MoKSbO₆ (space group Ima2) was studied in r2SCAN with independent particles and HSE06's gap, where absorption reaches 1 per μm (remark: by direct transitions alone, 0.06 eV above the indirect gap), where its photon energy at which the absorption coefficient reaches 1 μm⁻¹ equals 3.98 eV.

rock-salt cesium fluoride (gap: HSE06, wavelength: 589, thickness: 500) was studied in r2SCAN, where its calculated Kane energy at the minimum direct band gap equals 0.00 eV.

CuMnLi₃As₂ (space group Pnma) was studied in HSE06, where its calculated bandgap energy equals 0.84 eV.

KLaSnSe3 (space group Pnma) was studied in a calculation of effective masses (r2SCAN on HSE06's structure, without spin-orbit coupling) (remark: or more), where its m*_e along the heaviest axis equals 50 m0.

ZnKHF₂ (space group P4/mmm) was studied in HSE06+D3, where its magnetization M equals 0.00 μB/atom.

Within r2SCAN, V₃ZrH₄ (space group R-3m) (no spin) is found to have a crystallographic density D_x of 5.52 g/cm^3, an atomisation energy per atom of 3.90 eV/atom and an electronic DOS g(E_F) of 0.469 per eV per atom.

Within r2SCAN, ThCs₄O₄ (space group P4₂/nmc) is found to have a crystallographic density D_x of 5.60 g/cm^3, a formation energy ΔE_cp relative to the most competing phases of 75 meV/atom and an atomisation energy per atom of 4.34 eV/atom.

CrRb₂Cl₆ (space group I4/mmm) was studied in r2SCAN+rVV10, where its max. atomic moment equals 1.97 μB, its μ_0M_s equals 0.00 T and its magnetic energy difference ΔE = E_other − E_FM (lowest-energy other order) equals -2 meV per magnetic atom.

Within r2SCAN+rVV10, zinc phosphorus triselenide (Zn₂P₂Se₆) (space group P-31c) is found to have a separation ΔE between the top valence band and the next lower band at the hole band edge of 0.00 eV, a minimum CB to CB+1 separation ΔE_min around the CBM of 0.32 eV, a smallest energy separation to the next band among states near the valence band maximum of 0.00 eV, an energy separation between the CBM and the opposite-spin conduction band edge of 0.00 eV, an energy separation between the VBM and the opposite-spin valence band edge of 0.00 eV and a mean valence-band hole mass parallel to the layers of 0.47 m0.

3R-zirconium dichloride (temperature: 600, carriers: holes, doping: 20) was studied in r2SCAN, where its electronic dielectric constant supplied to AMSET equals 8.8.

BaNaP (space group P4/nmm) was studied in r2SCAN+rVV10 with independent particles and HSE06's gap, where its electronic contribution to the relative permittivity at the independent-particle level equals 7.55, its polarization anisotropy of the absorption onset equals 0.91 eV and its optical absorption coefficient α at 589 nm equals 4.02 per μm.

Within r2SCAN+rVV10, CoMg₃LiO₅ (space group R3m) is found to have an E_form of -2.41 eV/atom.